DFT results

When Be on Re's site at the I2 stacking fault on (0001) in Re (P63/mmc) is calculated with r2SCAN, the Bader charge of Be (on the site nearest the fault plane) is 1.37 e, the distance from Be to its nearest atom (on the site nearest the fault plane) is 2.707 Å, the Bader charge of Be (far from the fault) is 1.34 e, the distance from Be to its nearest atom (far from the fault) is 2.70 Å and the relaxation volume (far from the fault) is -3.8 Å³.
We ran r2SCAN on the fluorine–beryllium complex (F<sub>C</sub>–Be<sub>Si</sub>) in 4H-CSi (4H polytype, charge +1, on the C site with 4 Si at 1.89 Å and the Si site with 4 C at 1.89 to 1.90 Å, atom: Be with 3 C at 1.79 to 1.80 Å, part of the defect) and found that its Bader charge of Be (ground state) is 1.64 e.
We ran r2SCAN on beryllium diffusion via vacancies in B<sub>2</sub>Hf (#191) (substitutional on the Hf site, paired with V_Hf) and found that its Bader charge of Be (in the lowest state) is 1.61 e, its magnetic moment of Be (in the lowest state) is 0 μB, its relaxation volume (in the lowest state) is -4.6 Å³ and its shortest Be-B distance (in the lowest state) is 1.93 Å.
When beryllium diffusion via vacancies in CoSi<sub>2</sub> (#225) (substitutional on the Si site, paired with V_Si) is calculated with r2SCAN, the Bader charge of Be (at the transition state) is 1.54 e, the magnetic moment of Be (at the transition state) is 0 μB, the relaxation volume (at the transition state) is -6.5 Å³, the shortest Be-Co distance (at the transition state) is 2.24 Å and the shortest Be-Si distance (at the transition state) is 2.48 Å.
When Al on B's site next to Be on B's site in h-BN (P63/mmc) (at the measured lattice, charge -1, atom: Be with 3 N at 1.55 to 1.62 Å, part of the defect) is calculated with r2SCAN, the Bader charge of Be (ground state) is 1.67 e.
We ran r2SCAN on the tin–beryllium complex (Sn<sub>Ga</sub>–Be<sub>Ga</sub>) in beta-Ga<sub>2</sub>O<sub>3</sub> (charge 0, on the Ga site with 4 O at 1.84 to 1.87 Å and the Ga site with 6 O at 1.94 to 2.08 Å, atom: Be with 4 O at 1.62 to 1.91 Å, part of the defect) and found that its Bader charge of Be (ground state) is 1.74 e.
We ran r2SCAN on a beryllium-for-iridium substitution (Be<sub>Ir</sub>) in IrO<sub>2</sub> (#136) and found that its Bader charge of Be is 1.79 e, its magnetic moment of Be is 0 μB, its relaxation volume is -6.8 Å³ and its shortest Be-O distance is 1.66 Å.
We ran r2SCAN on beryllium diffusion via vacancies in RuSi (#221) (substitutional on the Si site, paired with V_Si) and found that its Bader charge of Be (in the lowest state) is 1.57 e, its magnetic moment of Be (in the lowest state) is 0 μB, its relaxation volume (in the lowest state) is -9.9 Å³, its shortest Be-Ru distance (in the lowest state) is 2.51 Å and its shortest Be-Si distance (in the lowest state) is 2.84 Å.
We ran r2SCAN on interstitial Be in WN (Pm-3m) and found that its Bader charge of Be is 1.76 e, its magnetic moment of Be is 0 μB, its relaxation volume is 3.4 Å³ and its shortest Be-N distance is 1.94 Å.
When Be on V's site in V2N (P-31m) is calculated with r2SCAN, the Bader charge of Be is 1.40 e, the magnetic moment of Be is 0 μB, the relaxation volume is -2.9 Å³ and the shortest Be-N distance is 1.83 Å.
When the sulfur–beryllium complex (S<sub>As</sub>–Be<sub>Ga</sub>) in CuAu-type In<sub>0.5</sub>Ga<sub>0.5</sub>As (In and Ga in alternate (001) planes (the real alloy is mostly random), charge 0, atom: Be with 1 S at 2.31 Å and 3 As at 2.31 to 2.32 Å, part of the defect) is calculated with r2SCAN, the Bader charge of Be (ground state) is 1.56 e.